According to ωB97X-D3(BJ), the TS for gas-phase protolytic ligand exchange between MoF<sub>5</sub> and HN(CH<sub>3</sub>)<sub>2</sub> forming Mo(N(CH<sub>3</sub>)<sub>2</sub>)F<sub>4</sub> with release of HF (on the doublet potential energy surface) has a d(Mo–F) of the breaking bond of 2.38 Å, a MBO(Mo–F) for the breaking bond of 0.33, a d(H–N) of the breaking bond of 1.53 Å, a MBO(H–N) for the breaking bond of 0.17, a d(Mo–N) of the forming bond of 1.98 Å and a forming-bond Mo-N Mayer BO of 0.94.